LaBiRuAlO$_{6}$ (R3), under 6 GPa by r²SCAN (remark: doubtful: two programs disagree under PBEsol) => shortest distance from Bi to its first shell of neighbours 2.361 Å, longest distance from Bi to its first shell of neighbours 2.396 Å